Task: estimate the HSE06 hybrid DFT result for PtTeS (P31c).
Answer: calculated smallest valence-to-conduction band separation at the same k-point 0.72 eV